At the r²SCAN+D3(BJ) level, Sc2H2FBr3 (space group No. 156) (remark: doubtful: two programs disagree under rev-vdW-DF2) shows a hole eff. mass (directional harmonic avg.) of 1.484 m₀.
According to r2SCAN, BaAu2SiS3Se (space group No. 5) (50% unlike-species pairs, C2 ordering) has a hole eff. mass (directional harmonic avg.) of 0.510 m₀ and a total energy minus that of the P1 configuration in which 50% of pairs are unlike of -0.676 meV/atom.
At the HSE06+D3(BJ) level, Li2N2C2SO (space group Pm) (remark: doubtful) shows a hole eff. mass (directional harmonic avg.) of 0.963 m₀.
At the PBEsol level, α-lithium nitride (+1.2% (0001) biaxial strain) shows a hole eff. mass (directional harmonic avg.) of 1.348 m₀, an elastic strain energy of 1.100 meV/atom and a mean in-plane stress (negative in compression) of 1.811 GPa.
At the PBEsol level, KCNTe (space group No. 57) shows a hole eff. mass (directional harmonic avg.) of 1.780 m₀.
According to r2SCAN, Li3CrO8 (space group No. 121) (remark: doubtful) has a hole eff. mass (directional harmonic avg.) of 2.765 m₀.
At the rev-vdW-DF2 level, W2MoS4Te2 (space group No. 8) (ε_[010] = -1%, uniaxial) shows a hole eff. mass (directional harmonic avg.) of 0.935 m₀, an elastic strain energy of 1.241 meV/atom and a uniaxial stress (tension positive) of -1.884 GPa.
According to LMBJ, HfPt2S6 (space group No. 12) has a hole eff. mass (directional harmonic avg.) of 0.958 m₀.
According to r2SCAN, BaTi2O5 (barium dititanate) (space group No. 62) (-0.75% (100) biaxial strain) has a hole eff. mass (directional harmonic avg.) of 3.440 m₀, an elastic strain energy of 1.063 meV/atom and a mean in-plane stress (negative in compression) of -1.544 GPa.
At the r2SCAN level, Lu3CuO6 (space group No. 2) (ε_[010] = +3%, uniaxial) (remark: doubtful) shows a hole eff. mass (directional harmonic avg.) of 1.397 m₀.
According to GLLB-SC, KRb3Li4Te4 (space group No. 107) ((001) plane strained biaxially by -1.5%, remaining dimensions unchanged) (remark: doubtful) has a hole eff. mass (directional harmonic avg.) of 0.894 m₀.
At the vdW-DF-cx level, LiNbCl6 (space group R-3) shows a hole eff. mass (directional harmonic avg.) of 1.294 m₀, a Hill shear modulus of 14.48 GPa, a polycrystalline Young's modulus (Hill) of 35.38 GPa, a single-crystal elastic constant C11 of 38.79 GPa and a single-crystal elastic constant C12 of 10.11 GPa.
According to WC, SrAu2GeS2Se2 (space group No. 1) has a hole eff. mass (directional harmonic avg.) of 0.807 m₀.
At the AM05 level, Lu2SSe2 (space group Immm) (+2% uniaxial strain along [001]) shows a hole eff. mass (directional harmonic avg.) of 0.333 m₀.
At the vdW-DF-cx level, MgVI4 (space group No. 10) shows a hole eff. mass (directional harmonic avg.) of 2.460 m₀ and a largest single-site spin moment (m_max) of 2.790 Bohr magnetons.
At the PBEsol level, RbBrCl2 (space group No. 166) (-1% (0001) biaxial strain) shows a hole eff. mass (directional harmonic avg.) of 1.733 m₀, an elastic strain energy of 1.205 meV/atom and a mean in-plane stress (negative in compression) of -0.342 GPa.
At the optPBE-vdW level, LuAlH6 (space group No. 166) (pressurized to 8 GPa) (remark: doubtful) shows a hole eff. mass (directional harmonic avg.) of 0.449 m₀.
According to TASK, Mg2PbSnS4 (space group No. 10) has a hole eff. mass (directional harmonic avg.) of 0.357 m₀.
At the PBEsol level, Ag3PSe4 (space group No. 31) shows a hole eff. mass (directional harmonic avg.) of 0.754 m₀.
At the r2SCAN level, Li5AsO5 (space group No. 12) (remark: doubtful) shows a hole eff. mass (directional harmonic avg.) of 2.340 m₀.
According to r2SCAN, In3Ga4BN8 (space group No. 156) has a hole eff. mass (directional harmonic avg.) of 0.450 m₀.
According to LDA, Na3TaSe3Te (space group No. 36) has a hole eff. mass (directional harmonic avg.) of 0.635 m₀.
At the GAM level, C10H18Br2N4Se2Sn (space group No. 2) (remark: doubtful) shows a hole eff. mass (directional harmonic avg.) of 2.666 m₀.
At the MGGAC level, SrPbO2 (space group No. 164) shows a hole eff. mass (directional harmonic avg.) of 0.743 m₀.